Calculated properties

one Sr atom on free-standing monolayer 1H-TaS2 with one Ta vacancy by rev-vdW-DF2 (remark: the same calculation in r2SCAN+rVV10 missed its lab check; the highest hop lies on one face, not in the crossing) -> energy relative to the free atom (at the transition state for passing through) -4.10 eV, energy relative to bulk Sr (at the transition state for passing through) -2.52 eV, energy relative to an adatom on the pristine sheet (at the transition state for passing through) 0.64 eV
a free-standing (110) film of 6 cation layers cut from tetragonal (P42/nmc) ZrO2, indexed on a 3.6 × 3.6 × 5.2 Å cell, with 2 HF taken up on each face per 26 Å² cell by one-shot HSE06 on r²SCAN+rVV10 orbitals and geometries (remark: not checked against measurements; sensitive to the arrangement of H) -> change in ionisation energy from the bare film (from the bulk band edge, mean of both faces) -0.52 eV
bare Ir(111) slab, surface Ir atom (bonded to 9 Ir, and to 2 C of the adsorbate; 0.1 Å above the adsorbate-free surface's top heavy atom) beside intact adsorbed C2H2, surface concentration Γ = 0.98 nm⁻² by r²SCAN ΔSCF on r²SCAN+rVV10 geometries -> core-level Ir 4f7/2 binding energy (from the Fermi level, calibrated to one measured line) 60.63 eV, core-level Ir 4f7/2 binding-energy shift (relative to the substrate's own line) -0.18 eV, initial-state part of the Ir 4f7/2 shift (relative to the substrate's own line) -0.29 eV, final-state (screening) part of the Ir 4f7/2 shift (relative to the substrate's own line) 0.11 eV
the reaction cyclo[C(CF3)CHC(CF3)OSiHO]* → SiHOC(CF3)(CHC(CF3)(O))* on Rh(111) by optB88-vdW//rev-vdW-DF2 (remark: the same calculation in rev-vdW-DF2 missed its lab check) -> activation barrier from the adsorbed reactant 0.57 eV
pyridine adsorbed on hydroxylated wurtzite ZnO(10-10), with 3.0 terminal OH, 3.0 bridging OH and 3.0 H2O per nm², coverage 0.75 per nm², intact by HSE06-D3//r²SCAN+rVV10 (remark: not checked against measurements) -> adsorption energy (negative if bound) -0.65 eV
V-on-Nb substitutional defect at the 180° ferroelectric domain wall parallel to (11-20) in R3c LiNbO3, Y-type wall, q = 0, defect at (0.5, 0.5, 0.5) in the rhombohedral cell of the paraelectric parent, 82 Å² of wall per defect by r²SCAN+rVV10 (remark: not checked against measurements) -> barrier for the wall to step through the defect (easier direction) 0.318 eV, barrier for the wall to step through the defect (harder direction) 0.318 eV, highest overall climb for the wall to pass the defect (easier direction) 0.445 eV, highest overall climb for the wall to pass the defect (harder direction) 0.445 eV, barrier for the same area of wall without the defect 0.212 eV
rutile TiO2 with 1 Ti replaced by Al and 1 by P in a supercell of 16 formula units, most stable configuration found, cell and ions fully relaxed, P1 symmetry, ideal rutile axes (a ≤ b) by r²SCAN+rVV10 (remark: not checked against measurements; the rutile cell can't hold a distortion that may lower it; the cell is polar, so this may be a frozen ferroelectric's response; undoped rutile TiO2 comes out much too soft; includes local shifts around the defects) -> ionic polarization from formal charges 15.9 μC/cm²
gas-phase reaction P(NMe2)3 → P(NMe2)2 + NMe2 by CCSD(T)//PBE0-D3(BJ) (remark: not checked against measurements) -> bond dissociation enthalpy at 298 K 293.7 kJ/mol
Σ17 (530)[001] symmetric tilt grain boundary in β-Sn by r²SCAN (remark: not checked against measurements) -> work of cleaving the perfect crystal on the boundary's planes 1.04 J/m²
Cl loss from adsorbed Mo(NH2)Cl2 to give Mo(NH2)Cl* and Cl* on β-Mo2N(001) with Mo/N termination by rev-vdW-DF2 -> Mo-Cl distance in the transition state (breaking bond) 3.36 Å, magnitude of the transition state's imaginary frequency (rigid slab) 51 cm-1, net Bader charge on the adsorbate in the transition state -1.00 e, zero-point correction to the forward barrier -0.01 eV
P overlayer of adatoms on Si-terminated Mo5Si3(110), surface cell area 1.01 nm² by rev-vdW-DF2 (remark: not checked against measurements) -> mean formation energy per adsorbate (1.0 per nm², against PH3(g) and H2(g)) -1.35 eV, mean formation energy per adsorbate (4.0 per nm², against PH3(g) and H2(g)) -1.26 eV, mean formation energy per adsorbate (6.0 per nm², against PH3(g) and H2(g)) -1.12 eV, mean formation energy per adsorbate (8.0 per nm², against PH3(g) and H2(g)) -0.87 eV, mean formation energy per adsorbate (11.9 per nm², against PH3(g) and H2(g)) -0.60 eV, mean formation energy per adsorbate (13.9 per nm², against PH3(g) and H2(g)) -0.52 eV
subsurface interstitial F under the Al(111) surface, 2.0 F atoms/nm², most stable site 2.15 to 4.3 Å deep by rev-vdW-DF2 -> vibrational frequency of F in the fixed host (lowest of three modes) 176 cm⁻¹, vibrational frequency of F in the fixed host (middle of three modes) 183 cm⁻¹, vibrational frequency of F in the fixed host (highest of three modes) 189 cm⁻¹